Calculated properties

formula  space group  system  method  remark  result
vacant O site near the boundary between non-crystalline HfO2 and non-crystalline InGaZn4O7  -  0.6 Å into the amorphous InGaZn4O7 from interface 1, total charge +2, reaction: H in the O vacancy + H on a nearby anion → the vacancy + H2  r²SCAN  one path at one site in one model; may include a change elsewhere in the stack; not checked against measurements  activation energy of the forward reaction 0.77 eV
a-SiCN:H with 39 at.% H (modeled as Si36N22C28H54)  -  reaction Si-N + HCl → Si-Cl + H-N of one molecule with one Si-N bond, at one 1.77 Å bond picked for a low transition state, with the attacked Si bonded to 1 H, 1 N and 2 C, and the leaving N to 1 H and 2 Si at angles of 114° and 121° to the bond, in the product  r2SCAN+rVV10  the glass is a bond-switching model  Si–N distance (attacked atom to leaving atom) 4.09 Å; Si···Cl separation of the attacked centre and the guest molecule's Cl 2.12 Å; separation between the incoming molecule's Cl and the transferred H 2.81 Å; distance between the leaving N and the transferred H 1.02 Å
second intermediate in the cleavage of the Ge–Si bond of the SiGe cluster model GeH(SiH3)F-SiH3 by OH⁻ in aqueous solution  -  3 further explicit waters, etchant at 1 mol/L, associative path; at this point: with the bond broken and a new group on the center  ωB97M-V/SMD//B3LYP-D4  -  IAO-derived charge of the germanium center 1.06 e; q_IAO(leaving Si) -0.28 e
polar orthorhombic (Pca21) Hf0.5Zr0.5O2 with Al on 3.12% of the cation sites and Ta on 3.12% of the cation sites  -  stress-free, one quasi-random Hf15Zr15AlTaO64 cell  GGA-PBEsol  not checked against measurements  polycrystalline bulk modulus in the Hill approximation 206 GPa; Hill shear modulus, G_H 105 GPa
the aqueous cleavage of the Si-N bond of Si(NH2)3-NH2 (a cluster model of silicon nitride) by water (helped by acetic acid)  -  3 further explicit waters, etchant at 1 mol/L, associative path  r2SCAN-D4/SMD//B3LYP-D4  this method missed its lab check; the change with temperature is unreliable; ωB97M-V's Si-N barriers are far below those from measured etch rates  log10 of the reaction rate per bond in 1/s from the Eyring equation at 80 °C with 1 M etchant 7.5
rutile GeO2  P42/mnm  Si on Ge's site next to a vacancy of O, charge +2, atom: Si with 5 O at 1.65 to 1.76 Å, part of the defect  HSE06 ΔSCF on r2SCAN geometries  such values missed their lab check; the frozen core may make Si's shifts 10 to 20% too large  Si 2p core-level binding energy shift relative to substitutional Si on the Ge site in charge state 0 0.60 eV
magnesium monoxide (MgO)  Fm-3m  As_O, neutral charge state with 1 unpaired electron  r2SCAN + T-matrix and Boltzmann transport  this method missed its lab check; leaves out scattering by the defect's spin or reorientation  defect concentration n_d that lowers κ_L by 10% at 300 K 1.2e+19 per cm³; defect concentration n_d that lowers κ_L by 50% at 300 K 1.8e+20 per cm³
Cu (111), bare  -  reaction thiophene → C4H4S* (with its ring open), 0.88 nm² periodic slab model  r2SCAN+rVV10  -  C–S separation at the saddle point for the bond that breaks 2.22 Å; TS imaginary frequency (lower bound) 327 cm-1
gaseous MoCpH  -  name: (cyclopentadienyl)hydridomolybdenum  ωB97M-V//ωB97X-D3(BJ)  a ground state's spin is unsure  ΔE for cation relaxation from the neutral equilibrium structure -0.35 eV; ΔE_relax (anion, neutral geometry → anion geometry) -0.26 eV
In-Zn-O in the amorphous phase (In:Zn at. ratio 1:5)  -  In atom (bonded to 5 O; 2.62 Å from the defect) at an O vacancy holding two H (charge +2; as one H on metal and a hydroxyl; the missing O was bonded to 1 In and 3 Zn; nearest metals Zn at 1.9 Å, Zn at 2.2 Å, In at 2.3 Å, Zn at 2.8 Å and Zn at 3.1 Å)  r²SCAN  not checked against measurements; a learned potential made the glass; without the cell's charged background, about 0.2 eV higher per unit of positive charge; with the core hole its sign may differ  In 1s BE shift (initial state only) vs. mean In BE of the defect-free film -0.28 eV; initial-state In 1s core-level shift (CLS) from the same atom's binding energy in the pristine structure 0.29 eV
Ce-alloyed polar Pca2₁ HfO2 with Ce on 6.25% of cation sites  -  one Hf30Ce2O64 quasi-random supercell as a single-domain (001) film, equibiaxial strain of -1%, Voigt axes set with 1 on the long axis and 3 on the polarization vector counted from the fluorite structure  GGA-PBEsol  not checked against measurements  piezoelectric coefficient e33 -1.13 C/m2; piezoelectric coefficient e31 -1.12 C/m2; piezoelectric coefficient e32 -1.38 C/m2; piezoelectric coefficient e15 -0.08 C/m2; piezoelectric coefficient e24 0.75 C/m2
gas-phase reaction W(CO)5(PH3) → W(CO)5 + PH3  -  -  PBE0-D3(BJ)  this method missed its lab check  bond dissociation energy at 298 K (as an enthalpy) 169.6 kJ mol⁻¹; reaction entropy ΔS_r (298 K, 1 bar) 155 J/(mol K)
first transition state in the aqueous cleavage of the Si-N bond of Si(OSiH3)2(OH)-NHSiH3 (a cluster model of silicon oxynitride) by acid hydrolysis with H3O⁺  -  3 further explicit waters, etchant at 1 mol/L, associative path; at this point: Si-O forms  B3LYP-D4/C-PCM  -  length of the Si–N bond to the leaving group 1.876 Å; imaginary frequency magnitude 112 cm-1; forming Si–O bond distance 2.392 Å; ∠(forming bond, bond to LG) 177 degrees
reaction [Ir(H2O)6]³⁺ + NH2OH ⇌ [Ir(NH2OH)(H2O)5]³⁺ + H2O in aqueous solution  -  ligand, in any protonation state: hydroxylamine  PBE0-D3(BJ)/SMD//B3LYP-D4 with no outer waters  the same calculation in ωB97M-V/SMD missed its lab check; the method's mean absolute error on like measurements is 8.8 log units  log₁₀ K_bind (25 °C) 13.8
isolated neutral V–Nb atom pair  -  pair energy minus the sum of the isolated-atom energies, lowest state found  scalar-relativistic r2SCAN  not checked against measurements; r2SCAN's free V atom has a configuration that isn't the lowest in CCSD(T)  two-body interaction energy at 0.9 Å separation 170.7 eV; two-body interaction energy at 1 Å separation 99.37 eV; two-body interaction energy at 1.1 Å separation 57.82 eV; two-body interaction energy at 1.2 Å separation 32.75 eV; two-body interaction energy at 1.3 Å separation 17.41 eV; two-body interaction energy at 1.4 Å separation 8.204 eV
aqueous conversion of [In(NH2OH)2(H2O)4]³⁺ (octahedral, singlet, ligand bound by 2 O on N, protonated at amine N ×2) to [In(NH2OH)2(H2O)5]³⁺ (capped octahedral, singlet, ligand bound by 2 O on N, protonated at amine N ×2)  -  balanced by liquid water; ligand, in any protonation state: hydroxylamine  ωB97M-V/SMD//B3LYP-D4 with 12 explicit outer waters and a learned potential's vibrations  not checked against measurements; unsure by about 10 kJ/mol  standard Gibbs free energy change at 25 °C 26.0 kJ mol⁻¹